Mg₂CoIn₃ (space group P6₃/mmc) was studied in r2SCAN, where its slope of ln(magnetic moment) vs. ln(volume) equals 2.12 and its bulk modulus under hydrostatic loading equals 57.6 GPa.
CrNiAs2 (space group Pnnm) was studied in r2SCAN, where its slope of ln(magnetic moment) vs. ln(volume) equals 1.25 and its bulk modulus under hydrostatic loading equals 105 GPa.
Within r2SCAN, W₂Cr₃Fe (space group R-3m) is found to have a slope of ln(magnetic moment) vs. ln(volume) of 1.49 and a bulk modulus under hydrostatic loading of 274 GPa.
Within r2SCAN, Ag2MgF5 (space group Pbcn) is found to have a slope of ln(magnetic moment) vs. ln(volume) of 0.02 and a bulk modulus under hydrostatic loading of 32.6 GPa.